Computed values

crystal & theory & remark & E$_{a}$ from the adsorbed reactant [eV] \\
\hline
the reaction MoF4* → MoF3* + F* on Si-terminated tetragonal MoSi2(112) & RPBE//rev-vdW-DF2 & the saddle is mainly another motion than the bond's breaking & 0.24 \\